ωB97X-D3(BJ) predicts that gaseous ZrH3Cl⁺ (doublet, rearranged, cation of: chlorotrihydridozirconium) has an energy of zero-point vibrations of 0.587 eV, a lowest harmonic frequency of 200 cm^-1 and an ω_max (harmonic) of 3825 cm^-1.
HSE06 on r2SCAN geometries predicts that a Zn atom (bonded to 5 O; to 4 O without the defect; 3.33 Å from the defect) at an O vacancy (charge 0; the missing O was bonded to 3 Ga; nearest metals Ga at 1.4 Å, Ga at 1.6 Å, Ga at 3.3 Å, Zn at 3.3 Å and Zn at 3.3 Å) in In-Ga-Zn oxide (amorphous, 1:3:2 metal atomic ratio) (remark: such values missed their lab check; a learned potential made the glass) has a zinc-67 quadrupolar coupling C_Q of 28.1 MHz.
r2SCAN+rVV10 gives GaN (wurtzite), Mg content 6.25% and W content 2.08% of cation sites (no applied stress, one SQS realization with cell contents Ga44Mg3WN48) an average Bader charge of Ga of 1.66 e, an average Bader charge of Mg of 1.70 e, an average Bader charge of W of 2.49 e and an average Bader charge of N of -1.68 e.
LAK on r2SCAN geometries gives ZnO (P63mc) with Sb on 6.25% of the Zn sites (2.6×10²¹ cm⁻³) (periodic array of neutral dopants, at the undoped r2SCAN lattice, site symmetry 1, no spin-orbit coupling) (remark: not checked against measurements; another form is close in energy, and other methods may prefer it) an E_F relative to the CB edge (undoped host, equal number of excess electrons, jellium countercharge) of 1.746 eV.
HSE06 on r2SCAN geometries gives an O atom (bonded to 1 In, 1 Ga and 2 Zn; 3.42 Å from the defect) at an O vacancy (charge +2; the missing O was bonded to 1 Ga and 3 Zn; nearest metals Ga at 2.3 Å, Zn at 2.6 Å, Zn at 3.1 Å, Zn at 3.5 Å and Ga at 3.6 Å) in low-density non-crystalline InGaZnO4 (mass density 5.53 g/cm³) (remark: such values missed their lab check; a learned potential made the glass; the sign means little, as η is near 1) a ¹⁷O C_Q of 2.39 MHz.
ωB97M-V//ωB97X-D3(BJ) gives the gas-phase dissociation FeF2(CO)4⁻ (rearranged) → FeF(CO)4⁻ + F (remark: not checked against measurements; far from the other functionals; the double hybrid and the other functionals disagree) a dissociation energy (T = 0 K) of 3.42 eV.
r2SCAN+rVV10 predicts that Ru adatom on freestanding pristine 1H-WSe2 monolayer, biaxially stretched by 4% (remark: this method missed its lab check) has a −ΔE_ads at the most stable site, relative to the free atom of 3.14 eV, a transition-state energy relative to the isolated atom, for passage through the sheet of -2.08 eV, an adsorption energy at the most stable site relative to bulk Ru, negative if more stable than the bulk of 3.53 eV and a formation energy of the pass-through transition state, referenced to bulk Ru of 4.60 eV.
scalar-relativistic r2SCAN predicts that a single gas-phase pair of neutral Ar and V atoms (lowest-lying state found, measured from the free-atom dissociation limit) (remark: not checked against measurements) has a pair interaction energy at an interatomic distance of 0.5 Å of 870.0 eV, a pair interaction energy at an interatomic distance of 0.6 Å of 518.0 eV and a pair interaction energy at an interatomic distance of 0.7 Å of 315.4 eV.
ωB97X-D3(BJ) predicts that the gas-phase reaction MoOF4 + Si(NH2)(OSiH3)3 → MoO(NHSi(OSiH3)3)F3 + HF (second reactant: a molecular model of an amino group on oxide; surface modeled: silicon oxynitride) has a molar activation entropy from infinitely separated reactants along the singlet reaction path at 1 bar and 298 K of -191.2 J/(mol K) and a zero-point energy of the singlet transition state relative to the separated reactants of -3.4 kJ/mol.
HSE06 on r2SCAN geometries predicts that an O atom (bonded to 2 In, 1 Ga and 1 Zn at 1.85 to 2.65 Å) in amorphous In-Ga-Zn oxide (In:Ga:Zn = 2:1:1) (defect-free, quenched sample 6) (remark: such values missed their lab check; a learned potential made the glass) has a ¹⁷O C_Q of 3.85 MHz.
transition-state theory on optB88-vdW//r2SCAN+rVV10 gives the reaction C3H9OSi* + H2O → C3H10OSi + OH* at a full inhibitor layer of (dimethylamino)trimethylsilane (bound by SiMe3(NMe2) + H* → SiC3H9* + C2H7N; 2.5 per nm²) on amorphous HfO2 with 6.7×10¹⁴ OH/cm² (1.19 nm² supercell, gas pressure 10 Pa) (remark: r2SCAN+rVV10 missed its lab check on layers' densities and losses; one patch of a glass that a learned potential made) a log10(r_net / s⁻¹) per site at 150 °C, competing reactions neglected of -0.8, a log10(r_net / s⁻¹) per site at 250 °C, competing reactions neglected of -0.5, a log10(r_net / s⁻¹) per site at 350 °C, competing reactions neglected of -0.3 and a log10(r_net / s⁻¹) per site at 450 °C, competing reactions neglected of -0.2.
ωB97X-D3(BJ) predicts that gaseous Si(OMe)2(OEt)⁻ (singlet, anion of: ethoxodimethoxosilicon) has an energy of zero-point vibrations of 4.206 eV.
DD-PBE0 gives O at an interstitial site in amorphous In-Ga-Zn oxide (In:Ga:Zn = 5:1:3 at. ratio) (at a site where it rests at charge 0 as a peroxide ion, with O bonded to Zn at 2.02 Å, Zn at 2.03 Å, In at 2.40 Å, and O bonded to In at 2.13 Å, In at 2.14 Å) (remark: a learned potential made the glass; not checked against measurements, and a related check on crystals missed; a single hole may be bound too weakly; one site in one model; includes a lasting rearrangement of the glass) a charge-state transition level (-/0) under the CBM of 0.63 eV, a charge-state transition level (2-/-) under the CBM of 1.47 eV, a charge-state transition level (-/0) referenced to the VBM of 2.17 eV and a charge-state transition level (2-/-) referenced to the VBM of 1.32 eV.
binary-encounter-Bethe (BEB) theory on Hartree-Fock orbitals with an ωB97M-V threshold gives gaseous ZrH3 (name: zirconium trihydride) (remark: not checked against measurements; Hartree-Fock's electronic state may differ from DFT's) a Maxwell-averaged electron ionisation rate coefficient ⟨σv⟩ at T_e = 2 eV of 4.9e-16 m³/s, a Maxwell-averaged electron ionisation rate coefficient ⟨σv⟩ at T_e = 3 eV of 3e-15 m³/s, a Maxwell-averaged electron ionisation rate coefficient ⟨σv⟩ at T_e = 5 eV of 1.6e-14 m³/s and a Maxwell-averaged electron ionisation rate coefficient ⟨σv⟩ at T_e = 10 eV of 6.4e-14 m³/s.
scalar-relativistic CCSD(T) predicts that a single gas-phase pair of neutral Si and Cd atoms (lowest-lying state found, measured from the free-atom dissociation limit) (remark: not checked against measurements) has a pair interaction energy at an interatomic distance of 1.8 Å of 3.450 eV, a pair interaction energy at an interatomic distance of 2 Å of 0.964 eV, a pair interaction energy at an interatomic distance of 2.2 Å of -0.134 eV and a pair interaction energy at an interatomic distance of 2.4 Å of -0.534 eV.
r2SCAN+rVV10 gives Se replacing one Pd atom in isolated 1L pentagonal PdSe2 (remark: not checked against measurements) a formation energy when neutral (from solid Se and fcc Pd) of 1.34 eV, a formation energy at q = 0 under selenium-rich conditions of 0.83 eV and a formation energy at q = 0 under palladium-rich conditions of 1.59 eV.